Task: estimate the r2SCAN+rVV10 result for ordered Hg0.4Cd0.6Se0.2S0.8(100) surface [I-4m2, #119] (outermost layer Hg2Cd3SeS4, subsurface Hg2Cd3SeS4).
Answer: surface energy 0.47 J m-2

Task: estimate the r²SCAN result for the (110) surface plane of AgZrO(AsO4) [C2/c, #15] (outermost layer Ag (out of AgAs), subsurface O, As (out of AgAs) and O, from the bulk band edges).
Answer: valence band maximum below the vacuum level 6.45 eV

Q: What does r²SCAN give for the (110) surface of Ti6Ir7Al16 [Fm-3m] (ending in Ti2Al2 over 2 Al and, on the other side, ending in Ti2Ir3Al8 over Ti2Al2)?
A: The average surface energy of the two slab faces is 1.95 J m-2 and the mean surface stress (f_xx + f_yy)/2 (tension positive) is 2.1 N/m.

Task: estimate the r2SCAN+rVV10 result for a random alloy of BN0.875P0.125 [P63/mmc] (remark: The cell didn't keep the structure that is given, since its atoms moved up to 1.7 Å from their sites, so its values are those of a distorted form).
Answer: volume 11.6 Å^3/atom

Task: estimate the r2SCAN with HSE06 band edges result for a vanadium atom occupying a Zn lattice site in YZnPO [R-3m, #166] (defect formation energy minimized over growth conditions).
Answer: formation energy (charge -3, Fermi level at VBM) 6.68 eV

Q: What does PBE0 give for B on Si's site next to C on Si's site in β-Si3N4 [P63/m] (remark: some electrons of B_Si–C_Si(-4) may be the host's own; B_Si–C_Si(-4) may not be converged)?
A: The complex binding energy (B_{Si}[-1] + C_{Si}[-3] ⇌ (B_{Si}-C_{Si})[-4], isolated defects minus complex) is -0.68 eV.

Task: estimate the r2SCAN with HSE06 band edges result for the point defect O_{N} in pyrite-type GeN2 [Pa-3, #205] (in equilibrium with the host's decomposition products).
Answer: formation energy (charge +1, Fermi level at VBM) 0.65 eV, formation energy (charge 0, Fermi level at VBM) 1.66 eV and formation energy (charge -1, Fermi level at VBM) 2.99 eV

Task: estimate the HSE06 result for a nearest-neighbor Zr_{Hf}–Si_{Hf} pair in baddeleyite-type hafnia.
Answer: complex binding energy (Fermi level at the host's own trapped hole's level, isolated defects minus complex) 0.03 eV, complex binding energy (Fermi energy at mid-gap, isolated defects minus complex) 0.02 eV and complex binding energy (neutral defects, isolated defects minus complex) 0.02 eV